Computed values

Crystal & Case & Functional & Remark & log K for binding at 25 °C \\
\hline
aqueous equilibrium [In(H2O)6]³⁺ + C6H6NO6³⁻ ⇌ [In(C6H6NO6)(H2O)3] + 3 H2O & ligand, in any protonation state: nitrilotriacetate & ωB97M-V/C-PCM//B3LYP-D4 with no outer waters & the same calculation in ωB97M-V/SMD missed its lab check & 63.4 \\